First-principles data

- amorphous In-Ga-Zn oxide (In:Ga:Zn = 2:3:1), O atom (bonded to 2 Ga and 2 Zn; 2.92 Å from the defect) at interstitial H (charge -1; as H on metal; nearest metals Ga at 1.9 Å, In at 1.9 Å, Ga at 3.0 Å, Ga at 3.2 Å and Ga at 3.3 Å): r2SCAN (remark: such values missed their lab check; a learned potential made the glass; usually not the lowest form at this charge) ¹⁷O quadrupolar coupling constant C_Q 3.07 MHz, asymmetry η_Q of the quadrupole coupling tensor 0.34
- monoclinic zirconia, (Nb(Zr) + Y(Zr)) complex, in its lowest form at each charge: HSE06 (remark: not checked against measurements) lowest principal value of the force dipole tensor at defect charge q = 0 (positive when it dilates the crystal) 0.6 eV, intermediate principal elastic dipole component, charge 0 (sign convention: positive = expansive) 3.1 eV, largest principal value of the elastic dipole tensor in charge state 0 (positive for lattice expansion) 5.4 eV
- gaseous TaCl5(C2H4), name: pentachloro(ethylene)tantalum: G0W0@ωB97X-D3(BJ)//ωB97X-D3(BJ) (remark: not checked against measurements) negative of the energy of occupied level 1 relative to vacuum, counted from the highest, degenerate levels grouped 10.9 eV, negative of the energy of occupied level 2 relative to vacuum, counted from the highest, degenerate levels grouped 11.6 eV, negative of the energy of occupied level 3 relative to vacuum, counted from the highest, degenerate levels grouped 13.0 eV, negative of the energy of occupied level 4 relative to vacuum, counted from the highest, degenerate levels grouped 13.5 eV, negative of the energy of occupied level 5 relative to vacuum, counted from the highest, degenerate levels grouped 13.7 eV, negative of the energy of occupied level 6 relative to vacuum, counted from the highest, degenerate levels grouped 14.0 eV
- zinc-blende SiGe, Re(Si) center, an ordered alloy, in its lowest form at each charge: HSE06 (remark: not checked against measurements) hydrostatic strain-induced shift in formation energy for charge state q = -1 at ΔV/V = -1.5%, with E_F at the valence band maximum 24 meV, hydrostatic strain-induced shift in formation energy for charge state q = -1 at ΔV/V = +1.5%, with E_F at the valence band maximum -22 meV, strain-induced change in formation energy of the defect in charge state -1 with the Fermi level at the valence band maximum, most favourable orientation, (001) biaxial strain of -2% -71 meV, strain-induced change in formation energy of the defect in charge state -1 with the Fermi level at the valence band maximum, most favourable orientation, (001) biaxial strain of +2% -220 meV, ΔE_form (-1% strain, uniaxial stress ∥ [110], q = -1, E_F at VBM, most stable orientation) -63 meV, ΔE_form (+1% strain, uniaxial stress ∥ [110], q = -1, E_F at VBM, most stable orientation) -52 meV